We ran r2SCAN+rVV10 on a surface O atom (bonded to Ga and In, and to Hf of the adsorbate; 0.3 Å below the adsorbate-free surface's top heavy atom) beside the adsorbed product of the step O-Hf(NEtMe)3* + H2O → O-Hf(NEtMe)2(OH)* + HNEtMe (earlier: Hf(NEtMe)4 binds at O-H and loses NEtMe as HNEtMe) on amorphous InGaZnO4 with 6.9 OH groups/nm² (at a coverage of 0.86/nm²) (remark: one small patch, and a learned potential made the glass; the surface is metastable, as it has a lower form; the product may have lower forms) and found that its bonded O–Ga distance is 1.88 angstrom, its bonded O–In distance is 2.03 angstrom and its surface–adsorbate O–Hf bond length is 2.13 angstrom. When Ir substituting for Ti in rutile TiO2 (charge 0, spin 1/2, about C2h symmetry, nucleus: O with 1 Ir at 1.96 Å and 2 Ti at 1.97 to 1.98 Å, 1.96 Å from the atom with the most spin, mean of 2 alike) is calculated with DD-PBE0 on HSE06 geometries, the isotropic ¹⁷O hyperfine constant A_iso is -2.66 MHz, the anisotropic ¹⁷O hyperfine coupling constant b (A∥ = a + 2b) is -12.6 MHz, the ¹⁷O NQCC is -4.32 MHz and the Voronoi spin population of the atom is 0.080 electrons. We ran optB86b-vdW on r2SCAN geometries on vacancy-mediated migration of Sb in AlTiN2 (space group No. 141) (alloy with ordered site occupancy, diffusing atom at a N lattice site, forming a pair with a missing N atom) (remark: the same calculation in r2SCAN missed its lab check; diffusion in real samples may be far faster) and found that its Q with thermal equilibrium vacancies (relative to N2) is 6.43 eV. We ran RPBE//r2SCAN+rVV10 on the reaction HCl(g) → HCl(surface, split or whole) on AlN(0001), with NH2 on three in four of the top Al atoms and NH3 on the rest, after adsorbing 6.0 HCl per nm² (1.00 nm² cell) (remark: not checked against measurements; the polar slab has an unscreened field) and found that its ΔEr averaged over coverage from 0 to this value is -0.97 eV and its mean reaction energy between 4.0 nm⁻² and this coverage is -1.05 eV.